MgGeSSe in R3m, neutral vacancy on the selenium sublattice, 28-atom host supercell / HSE06@PBE / computed widest DOS gap near the Fermi level EF 1.390 eV / computed occupied-unoccupied gap 1.390 eV
MnNiF₄ in Cmmm, neutral vacancy on the manganese sublattice, 24-atom host supercell / DFT-PBEsol / computed widest DOS gap near the Fermi level EF 0.384 eV / computed occupied-unoccupied gap 0.000 eV
CdMnSe₂ in Cm, neutral interstitial hydrogen, 32-atom host supercell / DFT-HSE06 / computed widest DOS gap near the Fermi level EF 1.778 eV / computed occupied-unoccupied gap 1.778 eV / total magnetic moment per cell 1 μ_B / maximum local spin moment 4.408 μ_B
CdHgSTe in P3m1 / PBE+D3(BJ) / computed widest DOS gap near the Fermi level EF 0.227 eV / computed occupied-unoccupied gap 0.000 eV
Na₃Li₃CdBr₈ in C2/m / PW91 / computed widest DOS gap near the Fermi level EF 3.391 eV / computed occupied-unoccupied gap 3.391 eV
PbMg₂S₃O₁₂ in P6₃/m / DFT-PBEsol / computed widest DOS gap near the Fermi level EF 4.121 eV / computed occupied-unoccupied gap 4.121 eV
In2AlP2As in P3m1 / PBE+D3(BJ) / computed widest DOS gap near the Fermi level EF 0.433 eV / computed occupied-unoccupied gap 0.433 eV
CdBrI, sulfur substitutional on bromine in a sheet, -0.8% in-plane biaxial strain, 1 in 12 substituted / PBEsol+D3 / computed widest DOS gap near the Fermi level EF 2.670 eV / computed occupied-unoccupied gap 0.000 eV
lead zirconate titanate 50/50 in Pm, neutral vacancy on the oxygen sublattice (next to 2 Zr), 30-atom host supercell / DFT-r2SCAN / computed widest DOS gap near the Fermi level EF 1.517 eV / computed occupied-unoccupied gap 0.929 eV
ordered CdTe₀.₇₅Se₀.₂₅ in P4̄3m, chlorine substitutional on tellurium, substitution level 1/12 / DFT-PBE / computed widest DOS gap near the Fermi level EF 0.408 eV / computed occupied-unoccupied gap 0.000 eV
willemite-II trisilicon tetranitride, neutral vacancy on the silicon sublattice, 28-atom host supercell / DFT (LDA) / computed widest DOS gap near the Fermi level EF 3.301 eV / computed occupied-unoccupied gap 0.000 eV; vs observed: undoped Si3N4 (amorphous): band gap = 5.0 eV (approximate value)
zinc-blende ZnSe, aluminum substitutional on zinc, substitution level 1/16 / DFT-PBE / computed widest DOS gap near the Fermi level EF 1.084 eV / computed occupied-unoccupied gap 0.000 eV; vs observed: undoped ZnSe (cubic, F-43m): band gap = 2.8 eV